{"compound": "clean Si(001)-(2×1) under +1.5% biaxial strain", "system": "reaction Ge2H6(g) → GeH3* + GeH3* (dissociative adsorption; the two halves go to facing atoms of two dimer rows) at whichever two nearby dimer atoms give the lowest path (bare Si and bare Si), 2.44 nm² cell", "method": "HSE06-D3(BJ)//r²SCAN+rVV10", "remark": "not checked against measurements", "adsorption energy prior to reaction, negative for binding [eV]": -0.62, "ΔE_rxn from the separated reactants to the product, at the most favourable site found [eV]": -2.78}